Computed values

| Compound | Symmetry | System | Method | Remark | Result |
|---|---|---|---|---|---|
| amorphous SiO₂ with a surface OH concentration of 4.1 per nm² | - | reaction O-SiH2I* + H2O → O-SiH2(OH)* + HI (co-reactant's ligand exchange; following O-H* + SiH2I2 → O-SiH2I* + HI; the grafted Si is bonded to one O of the surface), 1.45 nm² slab cell | r2SCAN+rVV10 | one patch of a glass that a learned potential made | net charge of the reacting Si atom from Bader analysis of the transition state 2.91 e; net charge of the reacting I atom from Bader analysis of the transition state -0.59 e |
| InGaZnO₄ (amorphous, low density, 5.24 g/cm³) | - | O atom (bonded to 3 Ga; 3.04 Å from the defect) at an O vacancy holding one H (charge -1; as H on metal; the missing O was bonded to 2 In and 1 Ga; nearest metals In at 1.6 Å, In at 2.0 Å, In at 2.9 Å, In at 3.5 Å and Ga at 3.5 Å) | LAK on r2SCAN geometries | such values missed their lab check; a learned potential made the glass; metals trap two of the electrons, and in HSE06 such forms are almost never as stable as charge +1 | ¹⁷O quadrupole coupling constant (C_Q) 5.31 MHz |
| Co | P6₃/mmc | brittle cleavage along a (0001) sheet of Be solutes occupying Co lattice sites, 4.78 Be atoms/nm² (1 per 4 primitive surface cells), charge-neutral supercell, cleaved between atomic layers 1.98 Å apart | RPBE on rescaled PBEsol geometries | the same calculation in PBEsol missed its lab check | segregation energy per Be atom from the bulk to the relaxed fracture surface (negative for an embrittler) -0.08 eV; change in relaxed work of separation ΔW_sep/W_sep,0 relative to the pure crystal -1.5 % |
| β-Si3N4 | P63/m | Zr on Si's site, charge -1, spin 1/2, about Cs symmetry, nucleus: Si with 4 N at 1.67 to 1.74 Å, 3.25 Å from the atom with the most spin | DD-PBE0 on HSE06 geometries | the isotropic part lacks core polarization | isotropic part of the ²⁹Si hyperfine tensor -20.8 MHz; axial spin-dipolar term b of the ²⁹Si A-tensor (A∥ = a_iso + 2b) -1.37 MHz |
| HF adsorbed on GaAs(100)-(2×2), ending in As-S pairs | - | adsorbed without dissociation, 0.78/nm² | r2SCAN+rVV10 | - | energy cost of deforming the surface to its adsorbed geometry 0.02 eV; adsorbate contribution to the deformation energy 0.01 eV; interaction energy between the distorted adsorbate and distorted surface -0.42 eV; nonlocal dispersion component of E_ads -0.08 eV; ΔZPVE upon adsorption 0.05 eV; highest normal-mode wavenumber of the adsorbate in the harmonic approximation 3570 1/cm |
| 4H-polytype SiC, (000-1) surface with bilayer steps, remaining dangling bonds terminated by H | - | reaction SiHCl(g) → SiHCl* (addition to dangling bonds; one Si atom bonds to the bare site) at a bare Si atom at a step's edge, neighbouring Si capped by H, 2.62 nm² simulation cell | rev-vdW-DF2//r2SCAN+rVV10 | not checked against measurements | reaction energy from separated reactants to product -2.12 eV |
| wurtzite AlN | - | germanium at the nitrogen position, charge +2, spin 3/2, about C3v symmetry, nucleus: Al with 3 N at 1.84 Å and 1 Ge at 2.40 Å, 2.4 Å from the atom with the most spin, mean of 3 alike | PBEsol on HSE06 geometries | - | ²⁷Al nuclear quadrupole coupling constant (NQCC) 16.1 MHz; Voronoi spin population of the atom 0.160 electrons |
| vacant O site with 2 fluorine atoms introduced, located close to where amorphous Al₂O₃ meets the (001) face of bixbyite In₂O₃ | - | located in bixbyite-type In₂O₃ at a distance of 0.0 Å from interface 1 | HSE | one site in one model; shallow levels aren't counted | q (stable for all EF in the bixbyite In₂O₃ gap) 0.00 e |
| InMe3 adsorbed on Si(111), with one H on each top Si atom | - | adsorbed without dissociation, 0.87/nm² | RPA+rSE@PBEsol//r2SCAN+rVV10 | not checked against measurements | adsorption energy (negative if bound) -0.40 eV |
| gas-phase reaction InH(NMe2)2 → In(NMe2)2 + H | - | - | r2SCAN-D4//PBE0-D3(BJ) | not checked against measurements | BDE_298 262.9 kJ mol⁻¹ |
| PF₃ adsorbed on the Ir(111) surface precovered with 5.6 × 10^14 CO/cm² | - | simulation cell of 1.61 nm² in the surface plane | RPBE//rev-vdW-DF2 | the same calculation in rev-vdW-DF2 missed its lab check on clean surfaces; the clean surface's cell may differ in width | adsorption energy difference from the bare surface (positive if weaker) 0.32 eV |
| amorphous In-Ga-Zn oxide (In:Ga:Zn = 1:1:4) | - | O atom (bonded to 2 Ga and 2 Zn; to 2 Ga and 1 Zn without the defect; 3.03 Å from the defect) at interstitial H (charge -1; as H on metal; nearest metals Zn at 1.6 Å, Zn at 1.9 Å, Zn at 2.6 Å, Zn at 2.8 Å and Zn at 2.9 Å) | r²SCAN | not checked against measurements; a learned potential made the glass; usually not the lowest form at this charge; includes a lasting rearrangement of the glass; without the cell's charged background, about 0.2 eV higher per unit of positive charge; with the core hole its sign may differ | initial-state O 1s binding energy relative to the average for oxygen in the defect-free film 0.27 eV; O 1s BE shift (initial state only, same atom, defective minus pristine) 0.27 eV |
| oxidation of the Si-Si linkage in SiH(SiH₃)F-SiH₃ (a molecular model of silicon) in aqueous media with H₂O₂ as the oxidant | - | 3 additional explicit water molecules, 1 M etchant, stepwise oxidation | ωB97M-V/SMD//B3LYP-D4 | this method missed its lab check; the change with temperature is unreliable | Gibbs free energy of activation ΔG‡ at 80 °C for the greatest climb from the reactants or any previously reached minimum 84.5 kJ mol⁻¹; lg(k/s⁻¹) per bond from Eyring theory at 80 °C and c(etchant) = 1 mol/L 0.4 |
| HCOOH* → CHOH* + O* on Rh(111) | - | - | harmonic transition-state theory on rev-vdW-DF2 | this method missed its lab check on barriers | log10 kf(200 °C) in s⁻¹ 1.3; log10 kf(300 °C) in s⁻¹ 3.2; log10 kf(400 °C) in s⁻¹ 4.5; log10 kb (s⁻¹ per site, unit coverages) at 300 °C 5.2; log10 of the reaction probability per gas-surface collision at 300 °C -7.0 |
| wurtzite AlN with Ca on 16.7% of the cation sites and Ti on 16.7% of the cation sites | - | (0001) film at +2% biaxial strain, one quasi-random Al32Ca8Ti8N48 cell, single domain | GGA-PBEsol | not checked against measurements | elastic stiffness C11 254 GPa; elastic stiffness C12 116 GPa; elastic stiffness C13 108 GPa; elastic stiffness C33 183 GPa; elastic stiffness C44 89 GPa |
| gaseous SbH2(tBu) | - | name: (tert-butyl)dihydridoantimony | ωB97M-V//ωB97X-D3(BJ) | the ion is at best metastable | Sb 5p component of the MO hosting the attached electron after geometry relaxation of the anion 47 %; H 1s component of the MO hosting the attached electron after geometry relaxation of the anion 20 %; C 2p component of the MO hosting the attached electron after geometry relaxation of the anion 17 %; C 2s component of the MO hosting the attached electron after geometry relaxation of the anion 4 %; residual weight of the relaxed anion's extra-electron orbital after projecting out the occupied free-atom shells 8 %; RMS radius of the excess-electron orbital in the relaxed anion 2.4 Å |